DFT results

We ran DFT-PBEsol on sodium tetrathiophosphate (Pmn2_1, no. 31) and found that its highest zone-centre vibration of the computed cell is 555.3 cm⁻¹.

When lead(II) selenide (I4/mmm, no. 139) is calculated with BEEF-vdW, the highest zone-centre vibration of the computed cell is 124.5 cm⁻¹.

When Hf2TaWSi2 (P-4m2) is calculated with PET-OMat-S (machine-learned potential), the highest zone-centre vibration of the computed cell is 359.3 cm⁻¹.

We ran DFT-PBEsol on silver(I) nitrate (R-3c, no. 167) and found that its highest zone-centre vibration of the computed cell is 1308 cm⁻¹.

We ran MACE-MPA-0 (machine-learned potential) on La2Ni2AsSb (Amm2) and found that its highest zone-centre vibration of the computed cell is 234.5 cm⁻¹.

When antifluorite distrontium silicide is calculated with DFT-r2SCAN, the highest zone-centre vibration of the computed cell is 223.2 cm⁻¹.

We ran DFT-HSE06 on TiCoNiZn (F222, no. 22) and found that its highest zone-centre vibration of the computed cell is 309.2 cm⁻¹.

When Au2ZnGeSe4 (I-4, no. 82) is calculated with PET-OMAD-S+D3(BJ) (machine-learned potential), the highest zone-centre vibration of the computed cell is 255.7 cm⁻¹.

We ran DFT-r2SCAN on SrZn2Cl2F4 (Cm, no. 8) and found that its highest zone-centre vibration of the computed cell is 427.9 cm⁻¹.

We ran HISS on Ca4MgTe3S2 (Imm2, no. 44) and found that its highest zone-centre vibration of the computed cell is 297.9 cm⁻¹.

When K2AuBi (Cmcm, no. 63) is calculated with r2SCAN+D3(BJ), the highest zone-centre vibration of the computed cell is 155.8 cm⁻¹.

We ran DFT-PBEsol on CsRbSrSe2O8 (R3m, no. 160) and found that its highest zone-centre vibration of the computed cell is 884.6 cm⁻¹.

When Bi2Te2S (C2/m, no. 12) is calculated with SevenNet-0+D3(BJ) (machine-learned potential), the highest zone-centre vibration of the computed cell is 168.4 cm⁻¹.

When La2HfZrGe2 (C2/m, no. 12) is calculated with MACE-MPA-0 (machine-learned potential), the highest zone-centre vibration of the computed cell is 142.0 cm⁻¹ and the energy of mixing from LaZrGe and LaHfGe in the I4/mmm structure is -2.143 meV/atom.

We ran SevenNet-l3i5+D3(BJ) (machine-learned potential) on TiAs2O6F2 (P-3m1, no. 164) and found that its highest zone-centre vibration of the computed cell is 988.5 cm⁻¹.

When Ga2AlAs3 (F222) is calculated with PET-MAD-S 1.6 (machine-learned potential), the highest zone-centre vibration of the computed cell is 294.2 cm⁻¹.

We ran r2SCAN+D4 on CdSe (P42/mnm) and found that its highest zone-centre vibration of the computed cell is 195.1 cm⁻¹.

When ZrNbAl4 (P6/mmm, no. 191) is calculated with SevenNet-0 (machine-learned potential), the highest zone-centre vibration of the computed cell is 363.9 cm⁻¹.

We ran DFT-r2SCAN on AgCrO2 (Cmcm) and found that its highest zone-centre vibration of the computed cell is 669.3 cm⁻¹ and its largest spin moment on one atom is 2.545 μB.

We ran DFT-r2SCAN on Fe2CoGe (P4/mmm, no. 123) (remark: doubtful) and found that its highest zone-centre vibration of the computed cell is 291.1 cm⁻¹.

We ran SOGGA on Co2Ir2Sb4TeSe3 (P1) and found that its highest zone-centre vibration of the computed cell is 288.3 cm⁻¹.

We ran DFT-r2SCAN on tungsten trisulphide (Pmma, no. 51) and found that its highest zone-centre vibration of the computed cell is 551.5 cm⁻¹.

We ran DFT-PBEsol on Sr2Ca4TeSeS4 (C2, no. 5) and found that its highest zone-centre vibration of the computed cell is 244.9 cm⁻¹, its energy of mixing from Sr2Ca4TeSe5 and Sr2Ca4TeS5 in the C2 structure is 3.608 meV/atom and its hole mass (harmonic mean over directions) is 0.447 m_e.

When LiMgZn3Al (R3m, no. 160) is calculated with MACE-MPA-0 (machine-learned potential), the highest zone-centre vibration of the computed cell is 316.2 cm⁻¹ and the energy of mixing from Mg2Zn3Al and Li2Zn3Al in the R-3m structure is -21.93 meV/atom.